subsurface F_i below the stepped Mo(321) surface, 1.8 F atoms/nm², most stable site 2.15 to 4.3 Å deep / rev-vdW-DF2 / F local vibrational mode (LVM) frequency, lowest of three, host frozen 335 1/cm / middle of three vibrational eigenfrequencies with only the F atom free to move 509 1/cm / highest of the three vibrational frequencies of F (host atoms fixed) 538 1/cm
[Cu(HS)(H2O)] in water, linear, singlet; ligand, in any protonation state: sulfide / ωB97M-V/SMD//B3LYP-D4 with no outer waters / E(HOMO) -8.357 eV / LUMO level (possibly a diffuse orbital) 0.545 eV / gas-to-solution transfer energy (continuum solvent model) -78.6 kJ/mol / molecular dipole moment 10.26 D